Within r2SCAN molecular dynamics, one impact of a neutral 75 eV Ar atom on HfO2(-111) (monoclinic, fluorinated, 18.3 F/nm²) (θ = 0°, impact point 0.1 Å from the topmost atom, F, trajectory 0.08 Å from F sitting 1.8 Å above the top and 0.69 Å from top-level Hf, T = 0 K, depth measured downward from the host's top atom, negative above it) (remark: one trajectory, not a mean) is found to have an increase in potential energy at t = 56.8 fs of 21.20 eV, an increase in potential energy at t = 98.3 fs of 30.56 eV, an increase in potential energy at t = 139.5 fs of 29.02 eV, an increase in potential energy at t = 181.9 fs of 25.89 eV, an increase in potential energy at t = 224.3 fs of 25.67 eV and an increase in potential energy at t = 474.4 fs of 18.26 eV.
The recoil ejection of TiCl from the surface of pristine TiN(100) after an uptake of 1.4 Cl atoms nm⁻² (COM kick to TiCl along the outward normal, E_recoil = 8.739 eV, 5 Ti-N bonds to slab, group's Ti at depth 2.35 Å from topmost atom, A_cell = 0.71 nm², T = 0 K, one run) was studied in r2SCAN molecular dynamics, where its increase in potential energy at t = 153.86 fs equals 7.73 eV and its increase in potential energy at t = 201.58 fs equals 7.54 eV.
Within r2SCAN molecular dynamics, one impact of a neutral 25 eV Xe atom on clean Cu(111) (0° off normal, aimed 0.1 Å from the uppermost Cu, initial line of flight 0.10 Å from top Cu and 1.36 Å from Cu at depth 2.1 Å, T_sub = 0 K, depth w.r.t. the uppermost host atom (+ below, − above)) (remark: one trajectory, not a mean) is found to have an increase in potential energy at t = 579.8 fs of 5.63 eV.
Within r2SCAN molecular dynamics, one impact of a neutral 35 eV Ar atom on Si-CH3-capped amorphous SiO2 with 4.1 groups per nm² (incident along the surface normal, path 0.98 Å from H at 1.2 Å above the top and 1.54 Å from H at 1.4 Å above the top, substrate at 0 K, depths relative to the highest host atom, positive downward) (remark: the total energy wasn't well conserved; one trajectory, not a mean; a learned potential made the glass) is found to have an increase in potential energy at t = 1 fs of 0.00 eV, an increase in potential energy at t = 6 fs of 0.24 eV, an increase in potential energy at t = 11 fs of 1.62 eV, an increase in potential energy at t = 16.1 fs of 4.74 eV, an increase in potential energy at t = 22.5 fs of 8.93 eV and an increase in potential energy at t = 29 fs of 9.87 eV.
Within r2SCAN molecular dynamics, the recoil ejection of F from the surface of initially bare cubic TaN(100), then modified (N replaced by 3 F: 5.2 per nm²) (outermost surface F, 2-fold coordinated to Ta, one run after a 6.396 eV kick straight out along the normal, lateral cell area 0.77 nm², 0 K) (remark: the fragment may still share charge with the slab where its flight was stopped) is found to have an increase in potential energy at t = 6.85 fs of 0.91 eV, an increase in potential energy at t = 14.51 fs of 2.26 eV, an increase in potential energy at t = 21.83 fs of 3.16 eV, an increase in potential energy at t = 31.92 fs of 3.95 eV, an increase in potential energy at t = 43.36 fs of 4.38 eV and an increase in potential energy at t = 53.7 fs of 4.53 eV.
Within r2SCAN molecular dynamics, the recoil ejection of SiF from the surface of Si(110), with one H on each top Si atom, then modified (H replaced by F: 2.4 per nm²) (kick along the outward normal to the group SiF as a whole, which has 3 Si-Si bonds to the surface and whose Si lies 1.31 Å below the highest atom, 1.25 nm² cell at 0 K, one trajectory after a recoil of 10.07 eV) is found to have an increase in potential energy at t = 8.34 fs of 0.93 eV, an increase in potential energy at t = 17.09 fs of 2.53 eV, an increase in potential energy at t = 27.59 fs of 4.37 eV, an increase in potential energy at t = 39.59 fs of 5.70 eV, an increase in potential energy at t = 53.09 fs of 6.39 eV and an increase in potential energy at t = 71.09 fs of 7.07 eV.
One impact of a neutral 25 eV He atom on clean W(100) (perpendicular impact on a slab at 0 K, lateral offsets of 0.93 Å from an uppermost W and 1.44 Å from W lying 1.5 Å below the top, depth positive below the highest host atom) was studied in r2SCAN molecular dynamics (remark: one trajectory, not a mean), where its increase in potential energy at t = 12.5 fs equals 4.62 eV, its increase in potential energy at t = 14.6 fs equals 6.72 eV, its increase in potential energy at t = 22 fs equals 21.92 eV, its increase in potential energy at t = 55.8 fs equals 10.32 eV, its increase in potential energy at t = 112.9 fs equals 13.99 eV and its increase in potential energy at t = 186.1 fs equals 16.25 eV.
Within r2SCAN molecular dynamics, the recoil ejection of MoF from the surface of clean Mo(110) surface after addition of 4.8 F/nm² (outward-normal kick to the whole MoF group incl. shared ligands, 10 Mo-Mo, 1 Mo-F and 2 F-Mo bonds to the surface, Mo 1.37 Å below the highest atom, 0.84 nm² cell, 0 K, single trajectory at 9.81 eV recoil) is found to have an increase in potential energy at t = 14.33 fs of 1.60 eV, an increase in potential energy at t = 29.41 fs of 3.24 eV, an increase in potential energy at t = 46.13 fs of 4.30 eV, an increase in potential energy at t = 63.99 fs of 5.13 eV, an increase in potential energy at t = 86.7 fs of 6.27 eV and an increase in potential energy at t = 112.85 fs of 6.97 eV.
Within r2SCAN molecular dynamics, the recoil ejection of AlF from the surface of clean Al(111) surface after addition of 21.8 F/nm² (outward-normal kick to the whole AlF group incl. shared ligands, 3 Al-Al, 5 Al-F and 1 F-Al bonds to the surface, Al 1.01 Å below the highest atom, 0.83 nm² cell, 0 K, single trajectory at 12.74 eV recoil) is found to have an increase in potential energy at t = 7.55 fs of 2.22 eV, an increase in potential energy at t = 16.08 fs of 3.92 eV, an increase in potential energy at t = 25.89 fs of 5.29 eV, an increase in potential energy at t = 37.77 fs of 5.89 eV, an increase in potential energy at t = 51.24 fs of 6.14 eV and an increase in potential energy at t = 67.04 fs of 6.37 eV.